First-principles data

Formula  Case  Theory  Remark  Result
gas-phase reaction Al(N(CH3)2)2Cp → Al(CH3NCH2)Cp + HN(CH3)2  -  ωB97M-V//PBE0-D3(BJ)  not checked against measurements  298 K enthalpy of reaction 245.6 kJ mol⁻¹
gas-phase proton-transfer reaction SiBr₄ + HCOOH → SiBr₃OCHO + HBr  -  CCSD(T)//ωB97X-D3(BJ)  -  H(products) − H(reactants) at 298 K -5.9 kJ mol⁻¹
gas-phase reaction Si(CH3)3(N(CH3)2) + cyclo[NHSiH2NHSiH2] → Si(CH3)3(cyclo[NSiH2NHSiH2]) + HN(CH3)2  second reactant: a molecular model of a silazane ring of two Si; surface modeled: silicon nitride  CCSD(T)//ωB97X-D3(BJ)  not checked against measurements; a structure keeps a stray imaginary mode  H(products) − H(reactants) at 298 K -28.3 kJ mol⁻¹
gas-phase reaction HfCl3(NHEt) → HfHCl3 + HN=CHMe  -  ωB97M-V//PBE0-D3(BJ)  not checked against measurements  molar enthalpy of reaction, Δ_rH_m, at 298 K 215.9 kJ mol⁻¹; reaction Gibbs free energy at 298 K and 1 bar 169 kJ mol⁻¹; reaction Gibbs free energy at 500 K and 1 bar 135 kJ mol⁻¹; reaction Gibbs free energy at 700 K and 1 bar 101 kJ mol⁻¹